Simulation summary

crystal & system & theory & remark & result \\
\hline
HfCp2Cl2 adsorbed on bare Ru(0001) & coverage 0.99 per nm², intact & r²SCAN+rVV10 & at best metastable, as a reacted form is lower in r2SCAN+rVV10 & deformation energy of the substrate 0.11 eV; deformation energy of the adsorbate 2.02 eV; interaction energy between the deformed adsorbate and the deformed surface -4.24 eV; dispersion component of the adsorption energy from the nonlocal correlation functional -1.22 eV \\
(N,N'-diisopropylacetamidinato)copper dimer adsorbed on α-cristobalite SiO2(101) with 4.9 single silanols per nm² & coverage 0.61 per nm², intact & r²SCAN+rVV10 & - & deformation energy of the substrate 0.26 eV; deformation energy of the adsorbate 0.16 eV; interaction energy between the deformed adsorbate and the deformed surface -2.01 eV; dispersion component of the adsorption energy from the nonlocal correlation functional -0.89 eV \\
C₂H₆ adsorbed on bare bixbyite-structured In₂O₃(111) & non-dissociative adsorption, θ = 0.56 nm⁻² & r²SCAN+rVV10 & - & deformation energy of the substrate 0.00 eV; deformation energy of the adsorbate 0.01 eV; interaction energy between the deformed adsorbate and the deformed surface -0.45 eV; dispersion component of the adsorption energy from the nonlocal correlation functional -0.22 eV \\
hexafluoroacetylacetone (enol) adsorbed on Si(100)-(2×1), with one H on each dimer atom & non-dissociative adsorption, θ = 0.85 nm⁻² & r²SCAN+rVV10 & at best metastable, as a reacted form is lower in r2SCAN+rVV10 & deformation energy of the substrate 0.00 eV; deformation energy of the adsorbate 0.01 eV; interaction energy between the deformed adsorbate and the deformed surface -0.38 eV; dispersion component of the adsorption energy from the nonlocal correlation functional -0.31 eV \\
SiH2(NEt2)2 adsorbed on fluorinated α-Al2O3(0001), with 15.3 bridging F per nm² & non-dissociative adsorption, θ = 0.73 nm⁻² & r²SCAN+rVV10 & - & deformation energy of the substrate 0.00 eV; deformation energy of the adsorbate 0.01 eV; interaction energy between the deformed adsorbate and the deformed surface -0.55 eV; dispersion component of the adsorption energy from the nonlocal correlation functional -0.46 eV \\
adsorbed CH₂ on clean TiN(100) & non-dissociative adsorption, θ = 0.86 nm⁻² & r²SCAN+rVV10 & - & deformation energy of the substrate 0.32 eV; deformation energy of the adsorbate 0.32 eV; interaction energy between the deformed adsorbate and the deformed surface -3.63 eV; dispersion component of the adsorption energy from the nonlocal correlation functional -0.16 eV; zero-point energy change upon adsorption (ΔZPE) 0.20 eV; ω_max of the adsorbate (harmonic) 2899 cm⁻¹ \\
WCl₆ adsorbed on a β-Si₃N₄(0001) surface terminated with 6.0 NH₂ nm⁻² and 6.0 NH nm⁻² & non-dissociative adsorption, θ = 0.67 nm⁻² & r²SCAN+rVV10 & the gap nearly closes, so it's sensitive to the cell and method & deformation energy of the substrate 0.09 eV; deformation energy of the adsorbate 0.04 eV; interaction energy between the deformed adsorbate and the deformed surface -0.91 eV; dispersion component of the adsorption energy from the nonlocal correlation functional -0.33 eV \\
EtOH adsorbed on bare θ-TaN(0001), ending in Ta & non-dissociative adsorption, θ = 1.12 nm⁻² & r²SCAN+rVV10 & the surface is metastable, as it has a lower form; at best metastable, as a reacted form is lower in r2SCAN+rVV10 & deformation energy of the substrate 0.12 eV; deformation energy of the adsorbate 0.06 eV; interaction energy between the deformed adsorbate and the deformed surface -1.38 eV; dispersion component of the adsorption energy from the nonlocal correlation functional -0.29 eV \\
Si₂H₆ on F-terminated monoclinic ZrO₂(1̄11), 18.0 F per nm² & non-dissociative adsorption, θ = 0.75 nm⁻² & r²SCAN+rVV10 & the surface is metastable, as it has a lower form & deformation energy of the substrate 0.12 eV; deformation energy of the adsorbate 0.04 eV; interaction energy between the deformed adsorbate and the deformed surface -0.58 eV; dispersion component of the adsorption energy from the nonlocal correlation functional -0.28 eV \\
Si₀.₅Ge₀.₅(100) with OH on each dimer's Si and H on its Ge, on alternate sides of the row, with adsorbed H₂O₂ & non-dissociative adsorption, θ = 0.82 nm⁻² & r²SCAN+rVV10 & one random arrangement of the alloy; at best metastable, as a reacted form is lower in r2SCAN+rVV10 & deformation energy of the substrate 0.04 eV; deformation energy of the adsorbate 0.02 eV; interaction energy between the deformed adsorbate and the deformed surface -0.76 eV; dispersion component of the adsorption energy from the nonlocal correlation functional -0.12 eV; zero-point energy change upon adsorption (ΔZPE) 0.05 eV; ω_max of the adsorbate (harmonic) 3610 cm⁻¹ \\
HBr adsorbed on the hydroxylated monoclinic HfO₂ (1̄11) surface (2.3 terminal OH/nm² and 2.3 bridging OH/nm²) & non-dissociative adsorption, θ = 0.76 nm⁻² & r²SCAN+rVV10 & at best metastable, as a reacted form is lower in r2SCAN+rVV10 & deformation energy of the substrate 0.18 eV; deformation energy of the adsorbate 0.08 eV; interaction energy between the deformed adsorbate and the deformed surface -0.88 eV; dispersion component of the adsorption energy from the nonlocal correlation functional -0.20 eV; zero-point energy change upon adsorption (ΔZPE) 0.05 eV; ω_max of the adsorbate (harmonic) 1710 cm⁻¹ \\
O₂ adsorption on OH- and H-covered Ge(100)-2×1, one OH and one H per dimer, all OH on the same side of the row & non-dissociative adsorption, θ = 0.78 nm⁻² & r²SCAN+rVV10 & at best metastable, as a reacted form is lower in r2SCAN+rVV10; a bond of the surface opens & deformation energy of the substrate 2.93 eV; deformation energy of the adsorbate 1.64 eV; interaction energy between the deformed adsorbate and the deformed surface -5.27 eV; dispersion component of the adsorption energy from the nonlocal correlation functional -0.12 eV; zero-point energy change upon adsorption (ΔZPE) 0.06 eV; ω_max of the adsorbate (harmonic) 839 cm⁻¹ \\